- SbVAs2I2 in P-6m2, No. 187: LAK density of states within about 0.2 eV of the Fermi level 0.507 states/eV per atom, spin polarisation near the Fermi level 34.58 %, largest spin moment on one atom 1.208 μB
- KLiNb2O6 in R3, No. 146: BLYP energy of formation -2.79 eV/atom
- Ge4P2BrCl, free-standing 2D crystal, uniaxially strained in-plane by +6%, normal to a shortest lattice vector: r2SCAN (remark: doubtful) electron affinity 4.31 eV
- GaGe in F-43m, No. 216: PET-OMAD-S (machine-learned potential) volume 23.0 Å³/atom